Compound	Space group	Case	Theory	Defect formation energy [eV]
Ga2PSb	P1	neutral Sb vacancy (site 2 of 3), 24-atom cell, from the pure elements	r2SCAN	2.65